Computed values

Crystal & Space group & Case & Functional & Remark & Relative energy vs. the P$\bar{3}$m1 ordering with 20% heteroatomic pairs [meV/atom] \\
\hline
W$_2$S$_3$Se & P$\bar{6}$m2 & 15% unlike-species pairs, P$\bar{6}$m2 ordering & SevenNet-l3i5 (machine-learned potential) & doubtful: it includes the strain energy of another functional's geometry & -3.307 \\